1. ordered ZrSiSe₀.₅S₀.₅ in P4mm, #99: PBE0-1/3 (remark: doubtful: it includes the strain energy of another functional's geometry) enthalpy of mixing ΔH_mix from the P4/nmm end members ZrSiS and ZrSiSe 10.70 meV per atom
2. N₂Na₂Si in C2/m, #12, cell parameters taken from Na₂CN₂: PBEsol calculated bandgap energy 1.16 eV
3. LuSe₈V₂Y in I4̄, #82, -0.75% isotropic strain within the (001) plane: PBEsol energy relative to the unstrained structure 0.799 meV per atom, mean in-plane stress σ∥ (positive = tensile) -0.716 GPa
4. Cu₇Zn in Fm3̄m, #225: r2SCAN ρ_calc 9.076 g cm⁻³, mean NN distance 2.546 Å, lattice parameter along the a axis 7.201 Å, average Zn-site bond length (12 nearest neighbors) 2.546 Å